Formula & Space group & Case & Method & Remark & Result & measured \\
\hline
trigonal Ca$_3$HfAs$_2$F$_4$ & P$\bar{3}$m1 & - & r2SCAN & - & density 5.05 g/cm3; energy relative to competing phases 27 meV/atom; E$_{coh}$ 5.25 eV/atom & - \\
tetragonal Sr$_2$Ti$_2$O$_5$ & P4$_2$/mmc & - & r2SCAN & the magnetic order is undecided & net spin moment 0.05 μB per atom & - \\
cubic Sc$_4$Ir$_7$Ge$_6$ & Im$\bar{3}$m & - & r2SCAN, Reuss's bound at 300 K & - & bulk modulus (Reuss bound) at 300 K calculated with r²SCAN 186.1 GPa & - \\
orthorhombic ordered Cd$_{0.5}$Zn$_{0.5}$O(100) slab & Pmc2$_1$ & - & r2SCAN & - & surface energy 1.08 J m-2 & - \\
orthorhombic Li$_2$AgPO$_4$ & Pmn2$_1$ & - & HSE06 & - & theoretical electronic band gap 4.02 eV & - \\
orthorhombic HfGeSi & Cmcm & spin-orbit: if heavy & the Boltzmann equation for a metal (on r2SCAN's electron-phonon coupling, with PBEsol's spin-orbit correction) & - & phonon-limited electrical resistivity at 300 K (r2SCAN, including any spin-orbit correction) 21.28 μΩ·cm; lowest principal resistivity ρ$_{min}$ at 300 K (phonon scattering only) 15.37 μΩ·cm; resistivity anisotropy ρ$_{max}$/ρ$_{min}$ 3.75; electron λ$_{mfp}$ (300 K, r2SCAN, any SOC correction applied) 11.2 nm; electron transport relaxation time τ$_{tr}$ at 300 K (Drude model, r2SCAN, incl. any SOC correction) 14.8 fs; r2SCAN resistivity of a square wire of width 8 nm at 300 K, including any spin-orbit correction 35.4 μΩ·cm & - \\
trigonal Sc$_3$P$_2$S(01$\bar{1}$3) slab & P$\bar{3}$m1 & - & r2SCAN & - & work function 3.61 eV & - \\
HfBeGe & P-6m2 & (11-22) surface & PBEsol & - & surface energy 2.03 J m-2 & - \\
Ba4YBi2TaO12 & R3 & - & r2SCAN & - & average volume per atom 15.8 Å^3/atom & - \\
tetragonal Ba$_6$SrBi$_3$F$_8$ & P4/mmm & - & PBEsol & - & average volume per atom 25.2 Å^3/atom & - \\
tetragonal Fe$_5$Te$_4$ & P4mm & - & r2SCAN & - & density 6.38 g/cm3; energy relative to competing phases 31 meV/atom; E$_{coh}$ 3.69 eV/atom; N(E$_F$) 0.39 per eV per atom & - \\
orthorhombic WO$_2$ & Pmn2$_1$ & - & HSE06 & - & theoretical electronic band gap 1.51 eV & - \\
orthorhombic-I ZrO$_2$ & Pbca & - & fully quasi-harmonic phonons in HSE06 (with r2SCAN's k-mesh correction) & - & average linear thermal expansion coefficient at 300 K (HSE06, full QHA) 5.6 ppm/°C & ZrO2 (phase not stated): linear thermal expansion coefficient 7.6 10⁻⁶/K (temperature range) \\
orthorhombic Sr$_3$PbO$_4$ & Fmm2 & - & r2SCAN & - & net spin moment 0.00 μB per atom & - \\
stannite Ag$_2$CdGeSe$_4$ & - & - & HSEsol & - & heat of formation -0.38 eV/atom & - \\
tetragonal ZnSb$_3$O$_8$ & P$\bar{4}$2$_1$m & - & r2SCAN & - & net spin moment 0.00 μB per atom & - \\